DFT results

Q: What does RPBE ΔSCF on r²SCAN+rVV10 geometries give for a surface Ni atom (bonded to 6 Si; 1.4 Å below the surface's top heavy atom; one of 4 alike) of pristine NiSi(010) in the Pnma setting with b as the smallest lattice parameter (remark: its lab check passed, but had no case like this; the thin slab distorts; the surface is metastable, as it has a lower form)?
A: The core-level Ni 2p3/2 binding-energy shift (relative to the substrate's own line) is -0.24 eV.